Simulation summary

1. a-GaZnO (Ga:Zn = 5:1), Ga atom (neighbours O at 1.79, 1.83, 1.87 and 1.89 Å; nearest metal Ga at 3.05 Å; 4.66 Å from the defect) at an O vacancy holding one H (charge 0; as H on metal; the missing O was bonded to 3 Ga; nearest metals Ga at 1.6 Å, Ga at 1.7 Å, Ga at 2.3 Å, Ga at 3.3 Å and Ga at 3.4 Å): r2SCAN (remark: not checked against measurements; a learned potential made the glass; this method's Ga and In couplings were 30 to 70% too small in two measured radicals; the isotropic part lacks core polarization; this form is never the stable one in HSE06) isotropic ⁶⁹Ga hyperfine coupling 51.6 MHz, principal ⁶⁹Ga hyperfine value (smallest in size) 49.6 MHz, principal ⁶⁹Ga hyperfine value (middle in size) 49.8 MHz, principal ⁶⁹Ga hyperfine value (largest in size) 55.4 MHz
2. a-GaZnO (Ga:Zn = 2:1), Ga atom (neighbours O at 1.85, 1.94, 1.95, 1.96 and 1.98 Å; nearest metal Ga at 3.09 Å; 4.43 Å from the defect) at an O vacancy (charge +1; the missing O was bonded to 2 Ga and 1 Zn; nearest metals Ga at 1.7 Å, Zn at 2.3 Å, Ga at 3.1 Å, Ga at 3.3 Å and Ga at 3.4 Å): r2SCAN (remark: not checked against measurements; a learned potential made the glass; it may ionize in a larger cell; this method's Ga and In couplings were 30 to 70% too small in two measured radicals; the isotropic part lacks core polarization; this form is never the stable one in HSE06) isotropic ⁶⁹Ga hyperfine coupling 51.5 MHz, principal ⁶⁹Ga hyperfine value (smallest in size) 50.9 MHz, principal ⁶⁹Ga hyperfine value (middle in size) 51.3 MHz, principal ⁶⁹Ga hyperfine value (largest in size) 52.3 MHz
3. am-Ga2O3, Ga atom (neighbours O at 1.85, 1.87 and 1.87 Å; nearest metal Ga at 2.66 Å; 1.19 Å from the defect) with the most spin in its sphere at an O vacancy with one H 3.0 Å away (charge 0; as H on metal; the missing O was bonded to 3 Ga; the metals nearest to the vacant site are Ga at 1.2 Å, Ga at 1.8 Å, Ga at 2.5 Å, Ga at 3.1 Å and Ga at 3.2 Å): r2SCAN (remark: not checked against measurements; a learned potential made the glass; this method's Ga and In couplings were 30 to 70% too small in two measured radicals; the isotropic part lacks core polarization; this form is never the stable one in HSE06) isotropic ⁶⁹Ga hyperfine coupling 2298 MHz, principal ⁶⁹Ga hyperfine value (smallest in size) 2216 MHz, principal ⁶⁹Ga hyperfine value (middle in size) 2218 MHz, principal ⁶⁹Ga hyperfine value (largest in size) 2460 MHz
4. a-InGaO (In:Ga = 1:5), Ga atom (neighbours O at 1.85, 1.85 and 1.85 Å; nearest metal Ga at 2.78 Å; 1.99 Å from the defect) with the most spin in its sphere at an O vacancy (charge +1; the missing O was bonded to 3 Ga; nearest metals Ga at 1.9 Å, Ga at 2.0 Å, Ga at 2.4 Å, Ga at 2.9 Å and In at 3.7 Å): r2SCAN (remark: not checked against measurements; a learned potential made the glass; this method's Ga and In couplings were 30 to 70% too small in two measured radicals; the isotropic part lacks core polarization; this form is never the stable one in HSE06) isotropic ⁶⁹Ga hyperfine coupling 1299 MHz, principal ⁶⁹Ga hyperfine value (smallest in size) 1242 MHz, principal ⁶⁹Ga hyperfine value (middle in size) 1246 MHz, principal ⁶⁹Ga hyperfine value (largest in size) 1409 MHz